Calculated properties

formula, symmetry, case, method, result
Rb3Sr2NpO6, C2/m, -, r2SCAN+U, net spin moment 0.17 μB/atom
LaNi5As2, Immm, -, r2SCAN, plasma energy 3.21 eV; Fermi velocity v_F (rms) 2.69 ×10⁵ m/s; electrical resistivity times electron MFP 15.1 ×10⁻¹⁶ Ω m²; lowest Drude plasma frequency 3.07 eV; max. plasma freq. 3.45 eV; product of bulk resistivity and mean free path (ρ_0λ) along the optimal axis 13.9 ×10⁻¹⁶ Ω m²
BaSr3Au, Pm-3m, gold-197 Mössbauer spectra, r2SCAN, quadrupole splitting (QS) at the Au site 0.00 mm/s
Pd4Pt5Ge4, I4/m, -, r2SCAN, reflectance at 450 nm 48 %; reflectance at 550 nm 50 %; reflectance at 633 nm 52 %; reflectance at 650 nm 53 %